DFT results

| Crystal | Symmetry | System | Method | Remark | Result |
|---|---|---|---|---|---|
| the gas-phase ion-pair formation e⁻ + TaH2F2 → TaHF2⁺ + H⁻ + e⁻ | - | - | CCSD(T)//ωB97X-D3(BJ) | not checked against measurements | thermodynamic threshold energy at 0 K 10.48 eV |
| N(CH3)4⁺-assisted Si–O cleavage by aqueous OH⁻ in the Si(OH)2F-OSiH3 model of SiO2 | - | explicit solvation by 3 extra waters, 1 molar etchant in preassociated form, associative channel | ωB97M-V/SMD//B3LYP-D4 | this method missed its lab check | gas-phase electronic contribution to ΔG‡ at 25 °C 53.0 kJ mol⁻¹; solvation part of ΔG_act (continuum model, T = 25 °C) 0.7 kJ mol⁻¹; zero-point vibrational energy (ZPVE) contribution to the Gibbs energy of activation at 25 °C -3.8 kJ mol⁻¹; ΔH_therm contribution to ΔG‡(25 °C) -4.3 kJ mol⁻¹; contribution of the entropy of activation to ΔG‡ at 25 °C (−TΔS‡) 7.9 kJ mol⁻¹ |
| OH-terminated amorphous SiO2 (4.1 OH nm⁻²) | - | reaction O-H* + Ru(acac)2(CO)2 → O-Ru(acac)(CO)2* + Hacac (Ru(acac)2(CO)2 = bis(acetylacetonato)dicarbonylruthenium) at a full inhibitor layer of bis(dimethylamino)dimethylsilane (bound by SiMe2(NMe2)2 + H* → SiC4H12N* + C2H7N; 2.1 per nm²), cell footprint 1.45 nm² | rev-vdW-DF2//r²SCAN+rVV10 | not checked against measurements; a structure isn't fully relaxed; one patch of a glass that a learned potential made; the slab has a lower form; the top may be a constrained point on the way into the layer | transition-state level, with the zero of energy at the separated reactants 1.89 eV; transition-state destabilization by the inhibitor (positive if raised), inhibited minus uninhibited surface at their respective best sites 2.03 eV |
| β-silicon nitride | P63/m | complex of substitutional C on the Si site and substitutional B on the Si site, charge 0, C1 symmetry, atom: the defect's C, with 3 N as neighbours | DFT-r2SCAN | - | on-site force constant along the stiffest axis (all other atoms fixed) 56.6 eV/Å²; on-site force constant along the intermediate principal axis (all other atoms fixed) 40.7 eV/Å²; self-force constant along the softest principal axis with the rest of the lattice frozen 17.4 eV/Å² |
| 8-formula-unit SrTiO3 perovskite supercell with 4 Ca substituted for Sr | - | one quasi-random supercell, (110)-oriented film, +2% epitaxial strain, P1 symmetry | DFT (LDA) | not checked against measurements; for one orientation of the dopants | mean in-plane stress (positive for tension) 6.9 GPa |
| diamond cubic Si | Fd-3m | Sn on Si's site, neutral, 1e20 defects/cm³ | r²SCAN + T-matrix and Boltzmann transport | this method missed its lab check | mean inverse phonon lifetime at 1 THz from the defect mass difference alone 0.33 ns⁻¹; mean inverse phonon lifetime at 1.5 THz from the defect mass difference alone 2.2 ns⁻¹; mean inverse phonon lifetime at 2 THz from the defect mass difference alone 12 ns⁻¹; mean inverse phonon lifetime at 3 THz from the defect mass difference alone 310 ns⁻¹; mean inverse phonon lifetime at 4 THz from the defect mass difference alone 90 ns⁻¹; mean inverse phonon lifetime at 6 THz from the defect mass difference alone 61 ns⁻¹ |
| amorphous Al2O3 | - | one Ne atom | transition-state theory on rev-vdW-DF2 on r²SCAN+rVV10 geometries | not checked against measurements; a learned potential made the glass; uncertain by an order of magnitude or more; a real film may be far more permeable | log10 P (P in mol m⁻¹ s⁻¹ Pa⁻¹, dilute gas, 25 °C, median of 5 cells) -66.5; log10 P (P in mol m⁻¹ s⁻¹ Pa⁻¹, dilute gas, 200 °C, median of 5 cells) -47.1; log10 P (P in mol m⁻¹ s⁻¹ Pa⁻¹, dilute gas, 400 °C, median of 5 cells) -37.2 |
| perovskite SrTiO3 with 4 Ba for Sr in 8 formula units | - | one quasi-random cell, (001) film at 0% biaxial strain, space group Cc, pseudocubic axes a ≤ b | DFT-PBEsol | not checked against measurements; for one orientation of the dopants; omits the quantum motion that keeps real SrTiO3 non-polar; includes local shifts around the defects | mean polar off-centring of titanium along the a axis 0.075 Å; average b-axis polar displacement of titanium atoms 0.075 Å; mean Ti polar displacement ⟨uc⟩ 0.080 Å |
| HCl on the OH/H-terminated Si0.5Ge0.5(100) surface (OH on each dimer's Si, H on its Ge, on alternate sides of the row) | - | adsorbed without dissociation, 0.82/nm² | r²SCAN+rVV10 | one random arrangement of the alloy | Q_Bader(adsorbate), net -0.03 e; change in vacuum level on adsorption 0.32 eV |
| 4H-silicon carbide | - | complex of interstitial C and substitutional P on the C site, polytype 4H, defect charge -1, C position with 4-fold Si coordination at 1.88-1.90 Å | DFT-r2SCAN | such values missed their lab check; the frozen core may make Si's shifts 10 to 20% too large | initial-state Si 2p BE shift vs. pristine bulk (one atom, 3.7 Å from defect center) -0.72 eV; initial-state Si 2p BE shift vs. pristine bulk (one atom, 4.3 Å from defect center) -0.27 eV |
| bare Rh(111) | - | C atom (in C4H4S; bonded to H, C and S, and to Rh of the surface) of reacted thiophene (rearranged), coverage 1.01 per nm² | r²SCAN on r²SCAN+rVV10 geometries | other products may be lower | net Bader charge of the carbon atom in the ground state -0.15 e; net Bader charge of the core-ionized carbon atom, core-hole charge included -1.09 e; screening electrons gained by the adsorbate with the core hole (Bader count, which overstates charge transfer) 0.92 |
| hydroxylated m-HfO2(-111) with terminal and bridging OH coverages of 2.3 and 2.3 nm⁻² | - | surface Hf atom (bonded to 6 O, and to N of the adsorbate; 1.8 Å below the adsorbate-free surface's top heavy atom; one of 2 alike) beside the adsorbed product of the step O-H* + HfCp(NMe2)3 → O-Hf(C5H5)(NMe2)2* + HNMe2, surface coverage 0.76 nm⁻² | HSE06 ΔSCF on r²SCAN+rVV10 geometries | its lab check passed, but had no case like this; its calibration, in a metal, may not carry over; the product may have lower forms; less sure for a transition metal in a compound | EB(Hf 4f7/2) (adsorbate-free surface E_vac = 0, calibrated to one experimental line) 21.32 eV |
| a Ge dangling bond (backed by three Ge) near the interface of SiO2 on Ge(001) | - | 1.1 Å into the Ge from interface 2, total charge 0, reaction: Ge• + H2 → Ge-H + H | r²SCAN+rVV10 | one path at one site in one model; not checked against measurements | ΔEIS vs. DB⁰ + H2(g) -0.12 eV; reaction energy referenced to isolated reactants, with the products fully separated 1.53 eV |
| amorphous multicomponent oxide with In, Ga and Zn cations in a mole ratio of 2:2:1 | - | In atom (bonded to 6 O; to 5 O without the defect; 3.18 Å from the defect) at interstitial H (charge -1; as a hydroxyl; nearest metals Ga at 2.5 Å, In at 2.7 Å, Ga at 3.2 Å, In at 3.2 Å and Ga at 3.5 Å) | LAK on r²SCAN geometries | such values missed their lab check, which had only other elements; a learned potential made the glass; it may ionize in a larger cell; metals trap two of the electrons, and in HSE06 such forms are almost never as stable as charge +1; includes a lasting rearrangement of the glass | ¹¹⁵In nuclear quadrupole coupling constant (C_Q) 183 MHz |
| P21/c Hf0.5Zr0.5O2 co-doped with 12.5% Gd and 6.25% Ti on the cation sublattice, charge-compensated by vacancies on 3.12% of O sites | - | zero external stress, random alloy modelled by one Hf13Zr13Gd4Ti2O62 SQS | r²SCAN+rVV10 | not checked against measurements | tr(ε∞)/3 4.71 |
| SiI2 adsorbate on the silicon-terminated (112) face of tetragonal-phase WSi2 | - | - | r²SCAN+rVV10//rev-vdW-DF2 | the same calculation in rev-vdW-DF2 missed its lab check on binding energies; a pose with a barely broken bond is lower; some starts fell apart, so it may be short-lived | adsorption Gibbs free energy ΔG_ads(T, p) at T = 200 °C and p = 10 Pa, harmonic approximation -1.45 eV; adsorption Gibbs free energy ΔG_ads(T, p) at T = 300 °C and p = 10 Pa, harmonic approximation -1.18 eV; adsorption Gibbs free energy ΔG_ads(T, p) at T = 400 °C and p = 10 Pa, harmonic approximation -0.91 eV |